First-principles data

PbVO2 (No. 166), +2% uniaxial deformation along [11-20]; SevenNet-l3i5 (machine-learned potential) (remark: without LO-TO splitting); top optical phonon: 478 cm⁻¹